Computed values

Calculations on the aqueous equilibrium [SbF(OH)2(H2O)] ⇌ [SbF(OH)3]⁻ + H⁺ with ωB97M-V/SMD//B3LYP-D4 with 12 explicit outer waters plus a DLPNO-CCSD(T) correction found without them (remark: the same calculation in ωB97M-V/SMD missed its lab check; the method's mean absolute error on like measurements is 1.9 log units) yield a −log K<sub>a</sub> at 25 °C of 7.7.
Calculations on the acid dissociation [Cu(H2O)4]⁺ ⇌ [Cu(OH)(H2O)] + 2 H2O + H⁺ in water with ωB97M-V/SMD//B3LYP-D4 with 12 explicit outer waters plus a DLPNO-CCSD(T) correction found without them (remark: the same calculation in ωB97M-V/SMD missed its lab check; the method's mean absolute error on like measurements is 1.9 log units) yield a −log K<sub>a</sub> at 25 °C of 3.8.
With PBE0-D3(BJ)/SMD//B3LYP-D4 with no outer waters and a literature proton hydration energy, we obtain for the dissociation of aqueous [Ge(C<sub>2</sub>H<sub>4</sub>NO<sub>2</sub>)(OH)<sub>3</sub>(H<sub>2</sub>O)] into H⁺ and [Ge(C<sub>2</sub>H<sub>4</sub>NO<sub>2</sub>)(OH)<sub>4</sub>]⁻ (ligand, in any protonation state: glycinate) (remark: the same calculation in ωB97M-V/SMD missed its lab check; the method's mean absolute error on like measurements is 4.1 log units) a −log K<sub>a</sub> at 25 °C of 6.7.
Calculations on the aqueous equilibrium [In(C2H8N2)(H2O)4]³⁺ ⇌ [In(C2H8N2)(OH)(H2O)3]²⁺ + H⁺ (ligand, in any protonation state: ethylenediamine) with r²SCAN-D4/SMD//B3LYP-D4 with 12 explicit outer waters (remark: the same calculation in ωB97M-V/SMD missed its lab check; the method's mean absolute error on like measurements is 2.6 log units) yield a −log K<sub>a</sub> at 25 °C of 2.1.
With LC-ωPBE-D3(BJ)/SMD//B3LYP-D4 with no outer waters and a literature proton hydration energy, we obtain for the dissociation of [Ru(C<sub>3</sub>H<sub>2</sub>O<sub>4</sub>)(H<sub>2</sub>O)<sub>4</sub>]⁺ into [Ru(C<sub>3</sub>H<sub>2</sub>O<sub>4</sub>)(OH)(H<sub>2</sub>O)<sub>3</sub>] and H⁺ in aqueous solution (ligand, in any protonation state: malonate) (remark: the same calculation in ωB97M-V/SMD missed its lab check; the method's mean absolute error on like measurements is 4.1 log units) a −log K<sub>a</sub> at 25 °C of 1.3.
Calculations on the dissociation of [CoCl<sub>2</sub>(H<sub>2</sub>O)<sub>4</sub>]⁺ into [CoCl<sub>2</sub>(OH)(H<sub>2</sub>O)<sub>3</sub>] and H⁺ in aqueous solution with ωB97M-V/C-PCM//B3LYP-D4 with no outer waters and a literature proton hydration energy (remark: the same calculation in ωB97M-V/SMD missed its lab check; a closed shell was kept, though an open one is lower) yield a −log K<sub>a</sub> at 25 °C of -2.8.
Calculations on the aqueous-phase deprotonation reaction [Fe(C<sub>3</sub>H<sub>4</sub>N<sub>2</sub>)(H<sub>2</sub>O)<sub>5</sub>]²⁺ → [Fe(C<sub>3</sub>H<sub>4</sub>N<sub>2</sub>)(OH)(H<sub>2</sub>O)<sub>4</sub>]⁺ + H⁺ (ligand, in any protonation state: pyrazole) with PBE0-D3(BJ)/SMD//B3LYP-D4 with 12 explicit outer waters (remark: the same calculation in ωB97M-V/SMD missed its lab check; the method's mean absolute error on like measurements is 2.2 log units) yield a −log K<sub>a</sub> at 25 °C of 5.3.
Calculations on the solution-phase equilibrium [RuO<sub>2</sub>(H<sub>2</sub>O)<sub>4</sub>]²⁺ ⇌ [RuO<sub>2</sub>(OH)(H<sub>2</sub>O)<sub>2</sub>]⁺ + H⁺ + H<sub>2</sub>O (solvent: water) with ωB97M-V/SMD//B3LYP-D4 with 12 explicit outer waters (remark: this method missed its lab check; the method's mean absolute error on like measurements is 1.6 log units; a closed shell was kept, though an open one is lower) yield a −log K<sub>a</sub> at 25 °C of -4.9 and a ΔG°_rxn(25 °C) of -28.2 kJ/mol.